Simulation summary

- americium monoantimonide (#166), Cd replacing Sb ($\mathrm{Cd_{Sb}}$), substituted fraction x = 1/14: DFT (PBEsol) net μ$_{spin}$ per cell 0.000 μ_B, highest spin magnetic moment among all atomic sites 6.259 μ_B